Within RPBE//rev-vdW-DF2, the reaction MoO2Br2(g) + 2 H2(g) + 2/3 NH3(g) → Mo(s) + 1/3 N2(g) + 2 HBr(g) + 2 H2O(g) (remark: this method missed its lab check, putting depositions too far uphill) is found to have a reaction energy (electronic) of 1.41 eV, a reaction Gibbs energy at 200 °C with all gaseous species at partial pressures of 1 bar of 1.03 eV, a reaction Gibbs energy at 300 °C with all gaseous species at partial pressures of 1 bar of 0.92 eV and a reaction Gibbs energy at 400 °C with all gaseous species at partial pressures of 1 bar of 0.82 eV.